When GaHf$_{2}$Si [Amm2] is calculated with r2SCAN, the formation energy is -0.7 eV per atom.
We ran r²SCAN+U on Mn$_{3}$Se$_{4}$O$_{12}$ [P2$_{1}$/c] and found that its magnetic moment is 0.0 μB per atom.
We ran r²SCAN, for the best-conducting or the mean polarisation on HfCu [Cmcm] (remark: above a zero of ε1 at 4.32 eV that is too damped to count) and found that its energy of the lowest plasmon for the best-conducting or the mean polarisation is 15.29 eV.
When a (110)-oriented surface of antifluorite K$_{2}$O [Fm$\bar{3}$m] is calculated with r²SCAN+rVV10, the surface energy is 0.4 J/m².